{"compound": "rhombohedral ordered Ga0.8Al0.2Sb", "space_group": "R3m", "method": "GGA-PBE", "theoretical smallest direct gap [eV]": 0.303, "observed": "Ga0.8Al0.2Sb (alloy, F-43m): band gap = 0.94 eV (300 K, cast ingot, p-type 8.6e17 to 2.8e18 cm-3, optical)"}
{"compound": "sinoite (Si2N2O)", "system": "(110) surface, 18.9 Å thick", "method": "PBE+D3(BJ)", "electron affinity [eV]": 2.95}
{"compound": "FeB-type MnB", "system": "(001) surface, 6.2 Å thick", "method": "GGA-PBE", "work function [eV]": 4.77}
{"compound": "cubic ordered Mg0.75Zn0.25S", "space_group": "Pm-3m", "system": "neutral missing Zn atom, vs. pure elements, 32 atoms/cell", "method": "PET-OMat-S+D3(BJ) (machine-learned potential)", "defect formation energy [eV]": 2.62}
{"compound": "ordered MoSe0.5S0.5Te", "system": "2D slab", "method": "GGA-PBE", "remark": "doubtful: the cell and its end members may not have kept one structure", "energy of mixing from MoSeTe and MoSTe as such sheets [meV/atom]": -2.754}
{"compound": "rhombohedral ordered Mg0.5Zn0.5O", "space_group": "R3m", "system": "neutral missing Mg atom, vs. pure elements, 28 atoms/cell", "method": "GGA-PBEsol", "defect formation energy [eV]": 8.46}
{"compound": "orthorhombic Sn5CdO6", "space_group": "Pmm2", "system": "neutral missing Sn atom (site 3 of 3), supercell of 24 atoms", "method": "r²SCAN+D3(BJ)", "mean outward shift of the defect site's first shell of neighbours [Å]": 0.187, "largest shift of a host atom [Å]": 0.218}
{"compound": "rhombohedral Ni2Y2SiTe", "space_group": "R3m", "method": "PET-OMat-S+D3(BJ) (machine-learned potential)", "bulk modulus [GPa]": 100}
{"compound": "monoclinic CoIrGeSi", "space_group": "P2_1", "system": "(100) surface, 14.1 Å thick", "method": "r²SCAN", "surface energy [J/m²]": 1.27}
{"compound": "ZrSnS3Se", "space_group": "P3m1", "system": "neutral Se vacancy, 24-atom cell", "method": "DFT-LDA", "remark": "doubtful: the moment doesn't fit the electron count, so bands are partly filled on this k-mesh", "net spin moment of the cell [μB]": 1.333, "largest spin moment on one atom [μB]": 0.341}
{"compound": "cubic ordered CdSe0.75S0.25", "space_group": "P-43m", "system": "neutral missing Cd atom, supercell of 32 atoms", "method": "GGA-PBE", "remark": "doubtful: the moment doesn't fit the electron count, so bands are partly filled on this k-mesh", "net spin moment of the cell [μB]": 0.886, "largest spin moment on one atom [μB]": 0.103}
{"compound": "cotunnite-type BaCl2", "system": "(001) surface, 4.7 Å thick", "method": "GGA-PBEsol", "electron affinity [eV]": 2.03}
{"compound": "hexagonal FeSc2O3S", "space_group": "P-6m2", "system": "substitutional Sb on the S site, substitution level 1/4", "method": "GGA-PBEsol", "density of states within about 0.4 eV of the Fermi level [states/eV per atom]": 0.312, "spin polarisation near the Fermi level [%]": -49.96, "net spin moment of the cell [μB]": 15.05, "largest spin moment on one atom [μB]": 3.475}
{"compound": "trigonal Ga5InAs5Sb", "space_group": "P3m1", "system": "neutral Sb antisite on the Ga site (site 5 of 5), vs. pure elements, 36 atoms/cell", "method": "DFT-LDA", "defect formation energy [eV]": 1.95}
{"compound": "TaNbAl6", "space_group": "Cmmm", "system": "neutral Nb vacancy, under -0.75% of biaxial strain in the (010) plane ({001} on the underlying tetragonal axes), 32-atom cell", "method": "GGA-PBEsol", "mean outward shift of the defect site's first shell of neighbours [Å]": -0.021, "largest shift of a host atom [Å]": 0.128}
{"compound": "monoclinic ordered Hf1.5Zr1.5N2O3", "space_group": "Cm", "method": "PBE0@PBE", "theoretical widest gap near the Fermi level [eV]": 5.023, "theoretical gap between filled and empty levels [eV]": 5.023}